Compound, Symmetry, System, Functional, Result, experiment
BaZn4As2, Cmmm, no spin, r2SCAN, mass per unit volume 6.38 g cm⁻³; energy of cohesion 2.41 eV atom⁻¹; density of states at the Fermi energy 0.214 per eV per atom, -
CrBe4C3 (chromium beryllium carbide), R-3m, -, r2SCAN, mass per unit volume 3.52 g cm⁻³; decomposition energy (negative if stable) 64 meV/atom; energy of cohesion 5.34 eV atom⁻¹; density of states at the Fermi energy 0.23 per eV per atom, -
intermetallic BaPt, P63/mmc, -, PBEsol, mass per unit volume 9.44 g cm⁻³; density of states at the Fermi energy 0.24 per eV per atom, -
HgTaS2, P-6m2, -, r2SCAN, mass per unit volume 8.27 g cm⁻³; decomposition energy (negative if stable) 27 meV/atom; energy of cohesion 4.48 eV atom⁻¹; density of states at the Fermi energy 0.58 per eV per atom, -
TlPb2Te2Br, I4/mmm, -, r2SCAN, mass per unit volume 7.35 g cm⁻³; decomposition energy (negative if stable) 18 meV/atom; energy of cohesion 2.91 eV atom⁻¹, -
gallium fluoride, Pm-3m, -, r2SCAN, mass per unit volume 3.96 g cm⁻³; decomposition energy (negative if stable) 29 meV/atom; energy of cohesion 4.24 eV atom⁻¹, "GaF3 (R-3c): cohesive energy = 4.35 eV per atom (heats of formation); GaF3 (rhombohedral, R-3c): density = 4.47 g/cm³"
BCN, Amm2, -, r2SCAN, mass per unit volume 2.20 g cm⁻³; decomposition energy (negative if stable) 108 meV/atom; energy of cohesion 7.01 eV atom⁻¹, "BCN (hexagonal): density = 2.257 g/cm³ (powder, X-ray density, sample 1 of 3, X-ray diffraction)"
Hg2CdO2(SO4), P-1, -, r2SCAN+rVV10, mass per unit volume 7.40 g cm⁻³; decomposition energy (negative if stable) -22 meV/atom; energy of cohesion 3.45 eV atom⁻¹, -
HgAl2Te4 (mercury aluminum telluride), I-42m, -, r2SCAN+rVV10, mass per unit volume 5.70 g cm⁻³; decomposition energy (negative if stable) 12 meV/atom; energy of cohesion 3.05 eV atom⁻¹, "HgAl2Te4 (defect chalcopyrite (uncertain), I-4): density = 5.81 g/cm³"
intermetallic CaMnSn, P4/nmm, -, r2SCAN+rVV10, mass per unit volume 4.77 g cm⁻³; decomposition energy (negative if stable) -37 meV/atom; energy of cohesion 3.60 eV atom⁻¹, -
intermetallic Th3Tl5, Cmcm, -, r2SCAN+rVV10, mass per unit volume 12.73 g cm⁻³; decomposition energy (negative if stable) -12 meV/atom; energy of cohesion 4.13 eV atom⁻¹; density of states at the Fermi energy 0.52 per eV per atom, -
TaO2F, P4/mmm, -, r2SCAN+rVV10, mass per unit volume 6.41 g cm⁻³; decomposition energy (negative if stable) 146 meV/atom; energy of cohesion 6.86 eV atom⁻¹, -
BaAlSiBi, I4/mmm, -, r2SCAN, mass per unit volume 5.75 g cm⁻³; decomposition energy (negative if stable) 90 meV/atom; energy of cohesion 3.63 eV atom⁻¹; density of states at the Fermi energy 0.20 per eV per atom, -
NaPo, P4/mmm, -, r2SCAN+rVV10, mass per unit volume 6.44 g cm⁻³; decomposition energy (negative if stable) 55 meV/atom; energy of cohesion 2.46 eV atom⁻¹; density of states at the Fermi energy 0.35 per eV per atom, -
SrZn2Sb2 (strontium zinc antimonide), P-3m1, -, r2SCAN+rVV10, mass per unit volume 5.73 g cm⁻³; decomposition energy (negative if stable) -34 meV/atom; energy of cohesion 2.77 eV atom⁻¹; density of states at the Fermi energy 0.01 per eV per atom, -
Zr3O4F4, P-6, -, r2SCAN, mass per unit volume 4.48 g cm⁻³; decomposition energy (negative if stable) 103 meV/atom; energy of cohesion 6.68 eV atom⁻¹, -
intermetallic ThAl2, P6/mmm, -, r2SCAN, mass per unit volume 6.75 g cm⁻³; energy of cohesion 4.88 eV atom⁻¹; density of states at the Fermi energy 0.15 per eV per atom, "density = 6.84 g/cm³ (AlB2 type, powder, experimental density)"
HgMo6S8 Chevrel phase, -, -, r2SCAN, mass per unit volume 6.12 g cm⁻³; decomposition energy (negative if stable) 38 meV/atom; energy of cohesion 4.59 eV atom⁻¹; density of states at the Fermi energy 0.54 per eV per atom, -
LaTaO4, C2/c, -, r2SCAN, mass per unit volume 7.69 g cm⁻³; decomposition energy (negative if stable) -50 meV/atom; energy of cohesion 7.39 eV atom⁻¹, -
Rb2MnBr4 (rubidium manganese bromide), I4/mmm, -, r2SCAN+U+rVV10, mass per unit volume 3.81 g cm⁻³; decomposition energy (negative if stable) 10 meV/atom, -
SrPa2Pt3P3, P-6m2, -, PBEsol, mass per unit volume 11.65 g cm⁻³; density of states at the Fermi energy 0.72 per eV per atom, -
Rb2Al2Sb2O7, P-3m1, -, r2SCAN, mass per unit volume 4.10 g cm⁻³; decomposition energy (negative if stable) -51 meV/atom; energy of cohesion 4.92 eV atom⁻¹, -
CuTiS2 (copper titanium sulfide), R3m, -, r2SCAN, mass per unit volume 4.45 g cm⁻³; decomposition energy (negative if stable) 77 meV/atom; energy of cohesion 4.73 eV atom⁻¹; density of states at the Fermi energy 0.52 per eV per atom, -
NiBi6Cl (nickel bismuth chloride), C2/m, -, r2SCAN+rVV10, mass per unit volume 9.02 g cm⁻³; decomposition energy (negative if stable) 61 meV/atom; energy of cohesion 2.84 eV atom⁻¹; density of states at the Fermi energy 0.27 per eV per atom, -